DFT results

PET-MAD-S 1.6 (machine-learned potential) predicts that ZrGe5Ta2C2 (I4/mmm) (remark: doubtful: the cell and its end members may not have kept one structure) has an alloy formation enthalpy from the Pm-3m parent compounds Zr3TaC and Ge3TaC of -178.8 meV atom⁻¹.
DFT (r2SCAN) predicts that Zr3Ge3Ta2C2 (Fmmm) (remark: doubtful: the cell and its end members may not have kept one structure) has an alloy formation enthalpy from the Pm-3m parent compounds Zr3TaC and Ge3TaC of -133.0 meV atom⁻¹.